Calculated properties

When monoclinic ordered InSe₀.₂₅S₀.₇₅ (Pm) is calculated with GGA-PBEsol, the unit-cell parameter a is 4.404 Å, the cell length b is 3.994 Å, the c-axis lattice parameter is 10.79 Å, the D_calc is 5.551 g/cc, the average nearest-neighbor distance is 2.542 Å and the interaxial angle β in the conventional cell is 90.32 °.